Simulation summary

- Lu2O4Pd (Cmce): r2SCAN distance to the next valence band 0.00 eV
- RbNaCeS3 (P21/m): r2SCAN+rVV10 distance to the next valence band 0.00 eV
- C22H14N4O4 (P-1): r2SCAN+rVV10 distance to the next valence band 0.42 eV
- AsBa4BrS2 (P2/m): r2SCAN+rVV10 distance to the next valence band 0.28 eV
- C9H15N9OZn (Cc): r2SCAN+rVV10 distance to the next valence band 0.00 eV
- KDy(C2O4)(SO4)·H2O (P21/c): r2SCAN+rVV10 distance to the next valence band 0.00 eV
- CaCdCl6Rb2 (Fm-3m): r2SCAN+rVV10 distance to the next valence band 0.00 eV
- Cl6IrLiTl2 (P-3m1): r2SCAN+rVV10 distance to the next valence band 0.00 eV
- BS3Sm (Pna2_1): r2SCAN distance to the next valence band 0.00 eV
- AgAsO4Zn (I-4): r2SCAN distance to the next valence band 0.83 eV
- Li13P4N10Br3 (Fm-3m): r2SCAN distance to the next valence band 0.09 eV
- 3R-MoSSe: r2SCAN+rVV10 distance to the next valence band 1.80 eV
- Rb4H2S (I41/amd): r2SCAN+rVV10 distance to the next valence band 0.00 eV
- Br2ClOTa (C2/m): r2SCAN+rVV10 distance to the next valence band 0.02 eV
- BaYAuTe2S (Cmcm): r2SCAN+rVV10 distance to the next valence band 0.15 eV
- Ce3N6W (Cmc2_1): r2SCAN distance to the next valence band 0.05 eV